First-principles data

With DFT (r2SCAN), we obtain for the (10-10) surface of Ca3Mg3In2Ga (P-62m) (6.9 Å film) an average nearest-neighbor distance ⟨dNN⟩ of 2.970 Å, a slab thickness between the outermost nuclei of 5.279 Å and a min. internuclear distance of 2.829 Å.